DFT results

Al₄S₃Se₃ (#10) (uniaxial ε_[100] = +1.5%, ε_⊥ = 0) was studied in PBE+D3(BJ) (remark: doubtful), where its harmonic mean of the directional hole effective masses equals 0.577 m_e.
Hg₃SSeTe (#156) (+1.6% (0001) biaxial strain, out-of-plane dimension fixed) was studied in revPBE, where its E(ε) − E(0) equals 4.547 meV atom⁻¹ and its mean in-plane stress (negative in compression) equals 1.384 GPa.
HgZn₃S₄ (#8) was studied in GGA-PBE, where its lattice constant a equals 14.63 Å, its b equals 3.927 Å, its unit cell dimension c equals 6.839 Å, its crystal density equals 5.007 g/cm^3, its average distance from each atom to its closest neighbor equals 2.386 Å and its cell angle beta (conventional cell) equals 117.6 deg.
PdPtSi₂ (#31) (ε_biax = +2% in the (001) plane) was studied in rSCAN, where its DOS within ~0.2 eV of E_F equals 0.233 states/eV per atom.